DFT results

rhombohedral Mo3N2(10-11) in R-3c (4.2 Å thick layer) was studied in DFT-r2SCAN, where its mean nearest-neighbour (NN) spacing equals 1.972 angstrom, its slab thickness d between the centres of the outermost atoms equals 2.966 angstrom and its shortest interatomic distance equals 1.958 angstrom.

A neutral vacancy on the Mg sublattice (site 1 of 2) in rhombohedral Mg2HfSnO6 in R3 (supercell of 40 atoms) was studied in DFT-r2SCAN, where its total magnetization of the cell equals 2 Bohr magnetons and its highest spin moment of any atom equals 0.293 Bohr magnetons.

tetragonal GdCu2Ge2(100) in I4/mmm (4.0 Å thick layer) was studied in HSE03, where its workfunction equals 4.26 eV.

P substituting for Si (site 1 of 5) in SnSi9 in Cm (1 in 27) was studied in GFN1-xTB (tight binding), where its calculated energy separation between the highest filled and lowest empty states equals 0.000 eV.